Simulation summary

formula & symmetry & functional & ΔHf [eV/atom] \\
\hline
AuSbSn8 & #21 & DFT-PBEsol & -0.01 \\
SnSi5 & Imm2 & DFT-PBE & 0.07 \\